Simulation summary

When tetragonal Pb$_2$CrN$_2$ [I4/mmm] is calculated with rev-vdW-DF2, the ρ is 8.446 g/cm³, the mean nearest-neighbour (NN) spacing is 2.096 angstrom, the unit-cell edge length a is 3.572 angstrom, the c lattice constant is 15.24 angstrom and the ⟨d$_{NN}$⟩ (Cr site, 2-fold coordination) is 1.781 angstrom.
We ran DFT (PBE) on monoclinic In$_2$AlPAs$_2$ [Cm] (at 4 GPa) and found that its unit-cell edge length a is 13.65 angstrom, its b-axis length is 4.127 angstrom, its c lattice constant is 5.838 angstrom, its ρ is 4.881 g/cm³, its mean nearest-neighbour (NN) spacing is 2.438 angstrom and its minimum first-shell distance around Al is 2.335 angstrom.
We ran PET-OMat-S (machine-learned potential) on trigonal Ti$_3$Pt$_3$Ge$_2$Si [P3m1] (-0.5% biaxial strain in the (0001) plane) and found that its strain-induced change in total energy is 0.782 meV atom⁻¹ and its direction-averaged in-plane stress σ$_{ip}$ (positive for tension) is -1.440 GPa.
We ran DFT-LDA on tetragonal CoIn$_3$Cu$_2$ [P4mm] (at 1.5 GPa) and found that its net spin moment is 0.01 μ_B/atom.
When a 2D sheet of ordered W$_{0.5}$Mo$_{0.5}$S$_2$ (+1% uniaxial strain along a shortest lattice vector) is calculated with revPBE, the ionization potential (IP) is 5.78 eV.
We ran DFT (PBEsol) on RuIn3 [P42/mnm] (+3.6% biaxial strain in the (001) plane, other dimensions held) (remark: doubtful: the gap is so narrow that the bands may be inverted) and found that its hole eff. mass (directional harmonic avg.) is 0.273 mₑ.
We ran DFT-LDA on fluorite-type PtAl$_2$ [Fm$\bar{3}$m] (+2% biaxial strain in the (001) plane) and found that its density of states within about 0.2 eV of the Fermi energy is 0.400 states/eV per atom and its mean magnitude of the group velocity on the Fermi surface is 9.746 10⁵ m/s.
When BiGaO3 [Pm-3m] is calculated with DFT (PBE), the bulk modulus K is 172 GPa.
We ran LAK on rhombohedral BiRuO$_3$ [R3c] (+6.75% shear strain between [0001] and [1-100]) and found that its density of states within about 0.2 eV of the Fermi energy is 0.625 states/eV per atom.
We ran GW (G₀W₀@PBEsol) on trigonal Cs$_2$PtC$_2$ [P$\bar{3}$m1] and found that its calculated band gap E$_g$ is 1.74 eV.
When monoclinic GeSi$_2$N$_4$ [P2$_1$/m] (-0.8% biaxial strain in the (001) plane) is calculated with DFT (PBE), the electron band mass is 0.43 mₑ.
We ran DFT-LDA on orthorhombic Pt$_3$AlPb$_2$I$_2$ [Imm2] and found that its density of states within about 0.2 eV of the Fermi energy is 0.385 states/eV per atom.
We ran AM05 on tetragonal CaSrSn$_2$O$_6$ [P4/mmm] and found that its electron band mass is 0.17 mₑ.
When triclinic Na$_7$AgB$_4$O$_{10}$ [P1] is calculated with PBE+D3(BJ), the calculated smallest valence-to-conduction band gap at the same k-point is 2.725 eV.
When Hf2Ni3Si4 [Cmce] (+3% biaxial strain in the (001) plane) is calculated with PET-MAD-S 1.6 (machine-learned potential), the volume is 13.8 Å³ per atom.
We ran DFT (PBE) on orthorhombic ordered W$_{0.75}$Mo$_{0.25}$Se$_2$ [Pmm2] (+2.4% uniaxial strain along [010]) and found that its hole eff. mass (directional harmonic avg.) is 0.927 mₑ.